First-principles data

Crystal	Symmetry	Method	Net moment [μB/atom]
TaTiC₂	R3̄m	r2SCAN meta-GGA	0.0
AlMg₂NaS₄	I4̄2m	r2SCAN meta-GGA	0.0